First-principles data

monoclinic HfO2(001) between TaN(001) electrodes, model's only Ta atom bonded to five N and one Ta in the electrode in a stack by PBEsol on r2SCAN geometries (remark: atoms' shifts narrowly missed their lab check; one small model of the interface; the stack has a lower, rebuilt form) => initial-state Ta 4f core-level shift relative to the average line inside the electrode -0.29 eV